First-principles data

compound & system & functional & remark & result \\
\hline
indium gallium oxide (amorphous, 1 In per 5 Ga) & O atom (neighbours Ga at 1.84 Å (which has 4 O), Ga at 1.85 Å (5 O), In at 2.24 Å (5 O)), quenched structure 3, no defects, broadening of 1 eV, energy axis shifted so the ZnO peak matches experiment & r²SCAN with a full core hole & such values missed their lab check; a learned potential made the glass & onset of the O K-edge absorption (where the cross-section reaches 0.25 Mb) 532.15 eV; centroid of the O K-edge absorption (over 528 to 548 eV) 538.60 eV; peak energy of the O K-edge absorption (1st of 5 peaks) 533.9 eV; peak energy of the O K-edge absorption (2nd of 5 peaks) 536.0 eV; peak energy of the O K-edge absorption (3rd of 5 peaks) 538.2 eV; peak energy of the O K-edge absorption (4th of 5 peaks) 540.2 eV \\
amorphous InGaZnO4 (cooled at 270 K/ps) & O atom (neighbours Ga at 1.83 Å (which has 4 O), Ga at 1.84 Å (4 O), In at 2.17 Å (5 O)), defect-free, quenched sample 6, 1 eV broadening, energy scale calibrated to ZnO's measured peak & r²SCAN with half a core hole & such values missed their lab check; a learned potential made the glass & onset of the O K-edge absorption (where the cross-section reaches 0.25 Mb) 532.53 eV; centroid of the O K-edge absorption (over 528 to 548 eV) 539.03 eV; peak energy of the O K-edge absorption (1st of 2 peaks) 535.5 eV; peak energy of the O K-edge absorption (2nd of 2 peaks) 538.2 eV \\
a-In–Ga–Zn–O with cation ratio In:Ga:Zn = 2:1:3 & O atom (neighbours Zn at 1.90 Å (which has 4 O), Zn at 1.93 Å (4 O), In at 2.11 Å (6 O)), quenched structure 4, no defects, broadening of 1 eV, energy axis shifted so the ZnO peak matches experiment & r²SCAN with a full core hole & such values missed their lab check; a learned potential made the glass & onset of the O K-edge absorption (where the cross-section reaches 0.25 Mb) 531.85 eV; centroid of the O K-edge absorption (over 528 to 548 eV) 538.35 eV; peak energy of the O K-edge absorption (1st of 3 peaks) 533.9 eV; peak energy of the O K-edge absorption (2nd of 3 peaks) 537.0 eV; peak energy of the O K-edge absorption (3rd of 3 peaks) 545.6 eV \\
gallium zinc oxide (amorphous, 5 Ga per 1 Zn) & O atom (of a hydroxyl; neighbours Ga at 1.86 Å (which has 4 O), Ga at 1.90 Å (5 O); H at 0.983 Å; 0.98 Å from the defect) at interstitial H (charge +1; as a hydroxyl; nearest metals Ga at 2.4 Å, Ga at 2.6 Å, Ga at 2.6 Å, Ga at 2.8 Å and Ga at 3.4 Å), convolved with a 1 eV broadening function, energies calibrated on the observed peak of ZnO & r²SCAN with a full core hole & such values missed their lab check; a learned potential made the glass; includes a lasting rearrangement of the glass & onset of the O K-edge absorption (where the cross-section reaches 0.25 Mb) 534.44 eV; centroid of the O K-edge absorption (over 528 to 548 eV) 539.85 eV; peak energy of the O K-edge absorption (the only peak) 538.0 eV \\
a-In–Ga–Zn–O with cation ratio In:Ga:Zn = 1:4:1 & O atom (neighbours Ga at 1.83 Å (which has 4 O), Ga at 1.87 Å (5 O), Ga at 2.01 Å (6 O)), quenched structure 2, no defects, broadening of 1 eV, energy axis shifted so the ZnO peak matches experiment & LAK with a full core hole on r²SCAN geometries & such values missed their lab check; a learned potential made the glass & onset of the O K-edge absorption (where the cross-section reaches 0.25 Mb) 532.95 eV; centroid of the O K-edge absorption (over 528 to 548 eV) 539.06 eV; peak energy of the O K-edge absorption (1st of 2 peaks) 535.6 eV; peak energy of the O K-edge absorption (2nd of 2 peaks) 540.4 eV \\
a-In–Ga–Zn–O with cation ratio In:Ga:Zn = 3:2:1 & O atom (neighbours Ga at 1.86 Å (which has 4 O), In at 2.11 Å (5 O), In at 2.20 Å (6 O)), quenched structure 5, no defects, broadening of 1 eV, energy axis shifted so the ZnO peak matches experiment & r²SCAN with half a core hole & such values missed their lab check; a learned potential made the glass & onset of the O K-edge absorption (where the cross-section reaches 0.25 Mb) 531.77 eV; centroid of the O K-edge absorption (over 528 to 548 eV) 538.46 eV; peak energy of the O K-edge absorption (1st of 4 peaks) 534.2 eV; peak energy of the O K-edge absorption (2nd of 4 peaks) 536.8 eV; peak energy of the O K-edge absorption (3rd of 4 peaks) 541.6 eV; peak energy of the O K-edge absorption (4th of 4 peaks) 544.0 eV \\
indium gallium oxide (amorphous, 3 In per 1 Ga) & O atom (neighbours Ga at 1.86 Å (which has 5 O), In at 2.02 Å (4 O), In at 2.20 Å (6 O)), quenched structure 7, no defects, broadening of 1 eV, energy axis shifted so the ZnO peak matches experiment & LAK with a full core hole on r²SCAN geometries & such values missed their lab check; a learned potential made the glass & onset of the O K-edge absorption (where the cross-section reaches 0.25 Mb) 531.16 eV; centroid of the O K-edge absorption (over 528 to 548 eV) 538.37 eV; peak energy of the O K-edge absorption (1st of 4 peaks) 533.0 eV; peak energy of the O K-edge absorption (2nd of 4 peaks) 535.7 eV; peak energy of the O K-edge absorption (3rd of 4 peaks) 537.2 eV; peak energy of the O K-edge absorption (4th of 4 peaks) 540.2 eV \\
a-In–Ga–Zn–O with cation ratio In:Ga:Zn = 4:2:3 & mean spectrum of 8 random O atoms, quenched structure 6, no defects, broadening of 1 eV, energy axis shifted so the ZnO peak matches experiment & r²SCAN with half a core hole & such values missed their lab check; a learned potential made the glass & onset of the O K-edge absorption (where the cross-section reaches 0.25 Mb) 531.72 eV; centroid of the O K-edge absorption (over 528 to 548 eV) 538.83 eV; peak energy of the O K-edge absorption (1st of 2 peaks) 535.1 eV; peak energy of the O K-edge absorption (2nd of 2 peaks) 537.7 eV \\